Calculated properties

Q: What does r2SCAN+rVV10 give for WTe2 in Pmn21?
A: The mean linear expansion coefficient α at 1000 K is 6.3 ×10⁻⁶ K⁻¹ and the mean linear expansion coefficient α at 1300 K is 6.0 ×10⁻⁶ K⁻¹.